Calculated properties

According to PBEsol, ScIrCo2 (space group #123) has an elastic Debye temperature of 405.1 K.

At the PBEsol level, CdHg3Zn4S8 (space group #156) shows an elastic Debye temperature of 235.5 K.

At the r2SCAN level, Nb6AgPd3 (space group #38) shows an elastic Debye temperature of 325.9 K.

According to PBEsol, MnPd3 (space group #194) has an elastic Debye temperature of 307.2 K.

At the PBEsol level, Y4STe5 (space group C2/m) shows an elastic Debye temperature of 200.2 K.

At the WC level, Sc2MoO6 (space group #121) shows an elastic Debye temperature of 519.2 K.

At the r2SCAN level, CuGaSiTe4 (space group #82) shows an elastic Debye temperature of 216.0 K.

At the r2SCAN level, WRu2Ga (space group P4/mmm) shows an elastic Debye temperature of 402.9 K.

According to r2SCAN, Cd4MgS4Te (space group #44) has an elastic Debye temperature of 213.8 K.

At the r2SCAN level, IrCo (space group Pm-3m) (remark: not the ground state) shows an elastic Debye temperature of 349.9 K.

According to r2SCAN, CaLaPd2Si4 (space group Amm2) has an elastic Debye temperature of 359.6 K.

At the EAM (force field) level, Ta5Ni (space group #65) shows an elastic Debye temperature of 225.0 K.

According to PBEsol, Ru7In3 (space group #12) has an elastic Debye temperature of 295.9 K.

According to PBEsol, Hf2PdSi2 (space group #12) has an elastic Debye temperature of 372.7 K.

At the MACE-MPA-0 (machine-learned potential) level, Ga3Al5PAs7 (space group Pm) shows an elastic Debye temperature of 347.8 K.

At the PBEsol level, CuTi2Te4 (space group #12) shows an elastic Debye temperature of 245.4 K.

At the PBEsol level, Ag3VS3Te (space group #160) shows an elastic Debye temperature of 175.4 K.

According to PBEsol, Zr3AlO (space group Cmcm) has an elastic Debye temperature of 446.2 K.

According to r2SCAN, VSe (space group #63) has an elastic Debye temperature of 371.9 K.

At the r2SCAN level, Pd2InPb3 (space group #42) shows an elastic Debye temperature of 171.7 K.

According to PBEsol, Hf4C3O (space group Cmmm) has an elastic Debye temperature of 530.8 K.

According to PBEsol, Hf3NiO (space group #63) has an elastic Debye temperature of 341.7 K.

At the HSE06 level, Ti5Ga (space group Cmmm) shows an elastic Debye temperature of 445.4 K.

According to r2SCAN, CsKS (space group Pnma) (on the lattice of RbKS) has an elastic Debye temperature of 184.4 K.

According to PBEsol, AgAlTe2 (space group #38) has an elastic Debye temperature of 164.6 K.

At the HSE06 level, ScSi2 (space group #63) shows an elastic Debye temperature of 621.2 K.

According to PET-MAD-S 1.6 (machine-learned potential), InGa4AlP6 (space group #25) has an elastic Debye temperature of 403.6 K.

At the r2SCAN level, Lu6O6SeS2 (space group #162) shows an elastic Debye temperature of 378.4 K.

According to LC-ωPBE, CdGa2S2Se2 (space group #1) has an elastic Debye temperature of 265.5 K.

At the PBEsol level, UCd2P2O10 (space group #12) shows an elastic Debye temperature of 356.2 K.

At the r2SCAN level, AgGa4AlSe8 (space group #111) shows an elastic Debye temperature of 229.5 K.

According to PBEsol, La2PdCu (space group #123) has an elastic Debye temperature of 159.1 K.